Within MS2, CuBeSe₂ (I4̄2d) (remark: doubtful: it includes the strain energy of another functional's geometry) is found to have an enthalpy of formation of -0.42 eV per atom. CsBe₄As₃ (P4/mmm) (+3% uniaxial deformation along [001]) was studied in B3PW91, where its calculated direct gap Eg,dir equals 1.852 eV. TiSn₃S₇Se (R3m) (+2% uniaxial deformation along [0001]) was studied in HSE, where its electron effective mass equals 0.50 m₀. VMo₃B₄ (P1̄) was studied in r²SCAN, where its enthalpy of formation equals -0.60 eV per atom. C₂H₅F₆N₂As (P2₁/c) was studied in r2SCAN+D3(BJ), where its volume per atom equals 10.1 Å³ per atom. Within r²SCAN, Sr₄Sn₃O₁₀ (I4/mmm) is found to have an enthalpy of formation of -2.56 eV per atom. Within MACE-MPA-0+D3(BJ) (machine-learned potential), AuHg2InS4 (Pmn21) (remark: without LO-TO splitting) is found to have an ω_max(Γ) of 325 cm⁻¹. ZrHf₃Se₈ (R3̄m) was studied in rev-vdW-DF2, where its volume per atom equals 25.7 Å³ per atom.